Calculated properties

An O atom (of a hydroxyl; neighbours Ga at 1.92 Å (which has 4 O), Zn at 1.96 Å (4 O), Zn at 2.39 Å (5 O); H at 0.974 Å; 0.97 Å from the defect) at interstitial H (charge +1; as a hydroxyl; nearest metals Zn at 2.3 Å, Ga at 2.4 Å, Zn at 2.8 Å, Zn at 2.9 Å and Zn at 3.1 Å) in low-density amorphous InGaZnO₄ (5.53 g/cm³) was studied in LAK with a full core hole on r²SCAN geometries (remark: such values missed their lab check; a learned potential made the glass), where its shift in the O K-edge absorption threshold with respect to the same atom without the defect equals 1.80 eV and its E_centroid(with defect) − E_centroid(without defect) for the same atom's O K-edge absorption equals 0.64 eV.